Simulation summary

crystal; case; theory; remark; infrared intensity (per cell, summed over both in-plane directions) [km/mol]
α-cristobalite SiO2(101) with a single-silanol density of 4.9 nm⁻²; band of the O-H stretch of hydrogen-bonded OH bonded to Si (one mode per cell) at the reacting site after the step Zn-O-H* + Hf(NMe2)4 → Zn-O-Hf(NMe2)3* + HNMe2 (earlier: ZnMe2 binds at O-H and loses Me as CH4, then H2O replaces the grafted group's Me with OH, releasing CH4), supercell cross-section 1.6 nm²; GGA-PBEsol; "not checked against measurements; the product may have lower forms; rough, from few k-points"; 2900